EAM (force field) run on WPt8 (I4/mmm), (001) surface, 7.8 Å film finished: surface energy = 2.16 J/m2
PBEsol run on ordered Hf0.2Zr0.8Co (P4/mmm), scandium dopant on a zirconium site (site 1 of 2), 1/16 substitution (remark: doubtful: the average over energy may be far from the value at the Fermi level itself, and can even change the other way) finished: spin polarisation near the Fermi level = -1.12 %